Computed values

Calculations on an inhibitor layer of 1,2-ethanedithiol (bound by ethanedithiol → C2H5S2* + H*, opening a bond of the surface) on a-SiO2 slab with 4.1 surface OH per nm² (A = 1.45 nm² per cell) with rev-vdW-DF2//r2SCAN+rVV10 (remark: r2SCAN+rVV10 missed its lab check on layers' densities and losses; one patch of a glass that a learned potential made; sensitive to the site; the slab has a lower form; this layer may not form) yield a saturation coverage θ_sat (filled until no sites remain or further molecules gain over 1.3 eV less than the first) of 3.4 molecules per nm².